Calculated properties

Calculations on a film of monoclinic HfZrO4(001) [ferroelectric hafnia (100)] on SiO2(001) [P4_12_12] with r2SCAN+rVV10 yield a shortest distance across of 1.63 Å and an interface dipole of -0.437 eV.
Calculations on a film of NaCl-type LaBi(100) on tetragonal PbClF(001) with r2SCAN+rVV10 yield a shortest distance across of 3.09 Å and an interface dipole of -0.381 eV.